ωB97X-D3(BJ) predicts that gaseous CF3CHFCF3 (name: 1,1,1,2,3,3,3-heptafluoropropane) has a shortest C–F bond distance of 1.338 angstrom, a longest C–F bond distance of 1.366 angstrom, a carbon–carbon bond length of 1.537 angstrom and an internuclear distance of the C–H bond of 1.094 angstrom.

HSE06 + Boltzmann transport with a constant mean free path predicts that cubic ReO3 (Pm-3m) (r2SCAN structure) (remark: the same calculation in r2SCAN missed its lab check) has a nH(295 K) from the magnitude of the mean Hall coefficient of 2.53 ×10²² cm⁻³ and a μ_Hall/ℓ (T = 295 K, MFP ℓ in nm) of 1.91 cm2/V·s.

ωB97X-D3(BJ) predicts that gaseous MoO(Me-amd)2⁻ (doublet, anion of: bis(N,N'-dimethylacetamidinato)oxomolybdenum) (remark: the ion is at best metastable) has a d(Mo–O) of 1.688 angstrom, a shortest Mo–N bond length (central atom to ligand) of 2.053 angstrom, a maximum centre-to-ligand Mo–N distance of 2.146 angstrom, a smallest angle subtended at molybdenum by two bonded nitrogen atoms of 62 degrees, a largest angle subtended at Mo by two N atoms of 129 degrees and a smallest nitrogen–molybdenum–oxygen angle of 112 degrees.

HSE06 predicts that the N_{O}–F_{O} complex in cubic Y2O3 (charge-state-specific ground-state geometry) (remark: the pair may not be bound; the supercell may bias an open shell's anisotropy; not checked against measurements) has a minimum principal component of the elastic dipole tensor, charge state +3, Fermi level at the valence band maximum (positive for expansion) of 2.4 eV, an intermediate principal component of the defect elastic dipole in charge state +3, Fermi energy at the valence-band maximum, positive for a defect that expands the host of 7.5 eV and a largest eigenvalue of the defect force-dipole tensor at charge +3, with the Fermi level at the valence band edge (positive when the defect expands the lattice) of 12.9 eV.

HSE06 predicts that an O vacancy near the interface of a SiO2 layer on top of Si3N4 (4.1 Å from interface 2 in a-SiO2, coordinated by 2 Si) (remark: one site in one model; includes a wider rearrangement of the stack; not converged with the cell's size; this method missed its lab check) has a defect level (-1/-2) above EV of a-Si3N4 of 2.18 eV, a (-1/-2) charge transition level below the CBM of amorphous Si3N4 of 2.26 eV, a defect level (-1/-2) above EV of a-SiO2 of 4.54 eV and a (-1/-2) charge transition level below the CBM of amorphous SiO2 of 2.94 eV.

PBEsol predicts that the (20-21) twin grain boundary in WC-structure MoP (remark: not checked against measurements) has a γGB of 1.544 J/m2.

PBEsol predicts that C11b MoSi2 with Zn substituted on Si sites at the (112)[1-10] symmetric tilt grain boundary (areal solute density 1/0.82 nm⁻²) (remark: not checked against measurements) has a lowest segregation energy, referenced to a substitutional site in bulk MoSi2 (negative values favour segregation) of -0.25 eV.

CCSD(T)//ωB97X-D3(BJ) gives the gas-phase reaction H2O + Si(CH3)(OSiH3)3 → CH4 + Si(OH)(OSiH3)3 (second reactant: a molecular model of a methyl; surface modeled: a low-k organosilicate) (remark: not checked against measurements) a ΔH_rxn at 298 K of -108.9 kJ mol⁻¹.

r²SCAN+rVV10 predicts that the reaction N-H* + AlHMe2 → N-AlHMe* + CH4 (AlHMe2 = hydridodimethylaluminium) on non-crystalline Si3N4 with 4.3 surface NH2 and 4.3 surface NH per square nanometer (surface cell area 1.16 nm²) (remark: not checked against measurements; its edge-sharing tetrahedra may be unusually reactive; one patch of a glass that a learned potential made; the slab has a lower form) has a reaction energy from the separated reactants to the adsorbed products of -2.17 eV, an overall energy change of reaction from isolated reactants to isolated products of -1.98 eV and a desorption energy of the gaseous by-product of 0.19 eV.

harmonic transition-state theory on RPBE//rev-vdW-DF2 gives the reaction RhCp(CO)2* + O* → Rh(cyclo[CCHCHCHCH])(CO)2* + OH* on Rh(111) (remark: a ligand is bound by another atom than usual) a 300 °C reverse rate constant per site at unit coverages, log10(k/s⁻¹) of 3.6.

r²SCAN+rVV10//rev-vdW-DF2 gives Ni2B (I4/mcm, tetragonal) (remark: not checked against measurements) a free energy of formation at 200 °C from harmonic phonons of -0.315 eV per atom, a free energy of formation at 300 °C from harmonic phonons of -0.318 eV per atom and a free energy of formation at 400 °C from harmonic phonons of -0.321 eV per atom.

RPBE gives bcc Mo asymmetric Σ75 (3 -4 0)/(2 -11 10) GB, 52.2° misorientation, with interstitial C (number 11 of 140 candidate sites, most stable first, ranked by a machine-learned force field, solute areal density 0.67 nm⁻²) (remark: not checked against measurements) an impurity segregation energy from the most stable site in the molybdenum bulk (negative if the impurity is bound) of -1.47 eV.